An O atom (bonded to 2 In and 1 Ga; 3.67 Å from the defect) at interstitial H (charge -1; as a hydroxyl; nearest metals Ga at 2.6 Å, In at 2.7 Å, In at 2.9 Å, In at 2.9 Å and Ga at 2.9 Å) in amorphous In-Ga oxide (In:Ga = 1:1) was studied in LAK on r2SCAN geometries (remark: such values missed their lab check; a learned potential made the glass; metals trap two of the electrons, and in HSE06 such forms are almost never as stable as charge +1), where its C_Q (e²qQ/h) of ¹⁷O equals 4.95 MHz.

An O atom (bonded to 2 Ga and 1 Zn at 1.83 to 1.93 Å) in amorphous Ga-Zn oxide (Ga:Zn = 1:1) (defect-free, quenched sample 3) was studied in HSE06 on r2SCAN geometries (remark: such values missed their lab check; a learned potential made the glass), where its C_Q (e²qQ/h) of ¹⁷O equals 6.30 MHz.

A tungsten interstitial defect in GaN (charge 0) was studied in r2SCAN (remark: metastable, as the same atoms form a lower defect), where its N Bader charge (one atom, 1.8 Å from the defect center) equals -1.44 e, its N Bader charge (one atom, 2.2 Å from the defect center) equals -1.62 e, its N Bader charge (one atom, 2.3 Å from the defect center) equals -1.62 e, its average partial charge from Bader analysis of 2 gallium atoms 2.3 Å away from the defect center equals 1.10 e, its Ga Bader charge (one atom, 2.5 Å from the defect center) equals 1.55 e and its Ga Bader charge (one atom, 2.7 Å from the defect center) equals 1.58 e.

The reaction NiBr* + F* + HBr(g) → NiBr2* + HF(g) at a top Ni atom (originally bonded to 5 F) on NiF2(110) (1.20 nm² cell) was studied in rev-vdW-DF2//r2SCAN+rVV10 (remark: not checked against measurements; a state may be metastable; its electronic state is in doubt), where its ligand uptake energy (negative = exothermic) equals -0.64 eV.

A defect pair of carbon replacing oxygen and arsenic replacing silicon in alpha-quartz O2Si (space group P3221) (in its lowest form at each charge) was studied in DD-r2SCAN (remark: not checked against measurements), where its trap level E_t − E_v (0/-1) equals 7.13 eV, its ∂(ε(0/-1) − E_VBM)/∂P equals 45 meV/GPa and its pressure dependence of the (0/-1) level depth below E_C, d(E_C − E_T)/dP equals 84 meV/GPa.

Within r2SCAN, a defect pair of a gallium antisite on the arsenic site and beryllium replacing gallium in AsGa (charge -1, C3v symmetry) is found to have an average Be–As bond length (3 bonds of the defect Be, 64-site supercell, single k-point) of 2.215 angstrom and a net spin magnetic moment of 0 μ_B.

the reaction SiH* → H* + Si* on Si-terminated Mo3Si(110) precovered with 8.9 C per nm² (1.35 nm² cell) was studied in r2SCAN+rVV10//rev-vdW-DF2 (remark: the same calculation in rev-vdW-DF2 missed its lab check on clean surfaces' barriers; the surface itself rearranges; the layer rearranges into a higher form than its reference, and a lower one may exist; the barrier may be far too high, as the path may not begin at the reactant's lowest pose; may include a further rebuilding of the surface), where its activation barrier relative to the adsorbed reactant equals 0.81 eV.

CH3(ads) → CH2(ads) + H(ads) on tetragonal MoSi2(110) (Mo/Si termination) was studied in rev-vdW-DF2, where its carbon-hydrogen distance in the activated complex (bond being broken) equals 1.72 angstrom, its magnitude of the imaginary vibrational wavenumber at the saddle point, slab kept rigid equals 789 cm⁻¹, its Q_ads^TS (Bader, net) equals -1.00 e and its ZPE correction to the forward barrier equals -0.12 eV.